{"formula": "MoCrB8", "sg": "C2/m", "xc": "PBE", "E_f [eV atom⁻¹]": -0.22}
{"formula": "Cd3PbTe4", "sg": "Amm2", "xc": "PBEsol", "E_f [eV atom⁻¹]": -0.27}
{"formula": "WReSe4", "sg": "P-6m2", "xc": "LDA", "remark": "doubtful: it includes the strain energy of another functional's geometry", "E_f [eV atom⁻¹]": -0.30}
{"formula": "ordered Ta0.4Nb0.6C", "sg": "C2/m", "xc": "PBEsol", "E_f [eV atom⁻¹]": -0.66}